First-principles data

| formula | space group | case | functional | workfunction [eV] |
|---|---|---|---|---|
| Ag₆Al | R3̄ | (112̄0) facet, t_film = 3.8 Å | r2SCAN+SOC | 4.3 |